DFT (r2SCAN) gives GaZn$_{2}$SbSO$_{5}$ (P1, No. 1) (remark: doubtful) a static dielectric constant of 16.6.
DFT (r2SCAN) gives BaAsPN4 (Cc) a static dielectric constant of 10.8.
DFT-PBEsol predicts that LiAg$_{2}$Al$_{3}$Te$_{6}$ (P31m, No. 157) (remark: doubtful) has a static dielectric constant of 24.3.
DFT-PBEsol gives K5AuBr4 (C2/m) a static dielectric constant of 5.6.